Calculated properties

| formula | system | method | remark | ΔE_ads before reaction (negative if bound) [eV] | E_rxn (product vs. separated reactants) [eV] | reaction energy at the most stable site found, from separated reactants to product [eV] |
|---|---|---|---|---|---|---|
| α-cristobalite SiO2(101) with 4.9 single silanols per nm² | reaction O-Mo(NtBu)2(NMe2)* + H2O → O-Mo(NtBu)(NHtBu)(NMe2)(OH)* (addition across a double bond; following O-H* + Mo(NtBu)2(NMe2)2 → O-Mo(NtBu)2(NMe2)* + HNMe2; the grafted Mo is bonded to one O of the surface), 1.63 nm² cell | r²SCAN+rVV10 | not checked against measurements | -0.24 | -0.09 | -0.43 |